Simulation summary

DFT (PBEsol) gives SnSi2O6 (C2, #5) ((001) plane strained biaxially by +0.8%) a longest center-to-vertex distance in the Si coordination polyhedron of 1.638 angstrom and an ε_zz (z normal to the (001) plane) of -0.295 %.
DFT (PBE) gives HfSiO4 (hafnium orthosilicate) (P2_1/m, #11) (lattice fixed to that of HfTiO4) a mean nearest-neighbour (NN) spacing of 1.784 angstrom and a ⟨d_NN⟩ (Si site, 5-fold coordination) of 1.790 angstrom.